orthorhombic MoB2O6 (No. 31) by r2SCAN+U → calculated lowest direct bandgap 3.33 eV